{"compound": "IrLa6O12", "space_group": "R-3, #148", "system": "+1.6% [0001] uniaxial strain", "method": "r2SCANh", "volume per atom [Å³/atom]": 16.1}
{"compound": "CdBeSSe", "space_group": "Pmn21", "system": "+1.6% biaxial strain in the (001) plane", "method": "DD-r2SCANH", "calculated minimum direct band gap [eV]": 3.491}
{"compound": "AlCoPtTi", "space_group": "F222, #22", "method": "r2SCAN", "volume per atom [Å³/atom]": 13.6}
{"compound": "CoSiTa", "space_group": "Cmcm, #63", "method": "PBEsol+DMFT", "calculated bandgap [eV]": 0.00}
{"compound": "BaBi4Cs4Sr3", "space_group": "I-42m, #121", "system": "+0.8% isotropic strain within the (001) plane", "method": "r2SCAN", "volume per atom [Å³/atom]": 52.4}
{"compound": "Al2LaPt2", "space_group": "I4/mmm, #139", "method": "rev-vdW-DF2", "electronic DOS in a window of about ±0.2 eV centered on the Fermi energy [states/eV per atom]": 0.655}
{"compound": "AlPdSn", "space_group": "F-43m, #216", "method": "HSE03", "calculated bandgap [eV]": 0.00}
{"compound": "BNi2Rh3Ti3", "space_group": "P-62m, #189", "method": "r2SCAN", "formation enthalpy [eV per atom]": -0.76}
{"compound": "KBaBO3", "space_group": "C2/m", "method": "HSE06", "calculated bandgap [eV]": 5.18}
{"compound": "AuCuSi2Sr", "space_group": "I-4m2, #119", "method": "PET-OMAD-S (machine-learned potential)", "bulk modulus B0 [GPa]": 91}
{"compound": "NbVO5", "space_group": "P21/m", "method": "LDA+U", "remark": "doubtful", "harmonic average of the effective mass of holes over crystal directions [m₀]": 2.191}
{"compound": "AgAsCs2", "space_group": "Cmcm, #63", "method": "PBEsol", "bulk modulus B0 [GPa]": 18}